Calculated properties

HfSiO4 with a Zr3Ru overlayer; r²SCAN (remark: a learned potential made the glass; this method failed a lab check: effective work function on HfO₂); effective work function 3.907 eV
HfO2 with a crystalline Zr3NbN4 overlayer, interfacial oxygen 4.5 nm⁻²; r²SCAN (remark: a learned potential made the glass; this method failed its lab check); effective work function 4.362 eV
ZrO2 with a largely disordered LuRu overlayer, interfacial oxygen 2 nm⁻²; r²SCAN (remark: a learned potential made the glass; this method failed its lab check); effective work function 3.706 eV
ZrO2 with a largely disordered Be3Nb overlayer; r²SCAN (remark: a learned potential made the glass; this method failed its lab check); effective work function 3.708 eV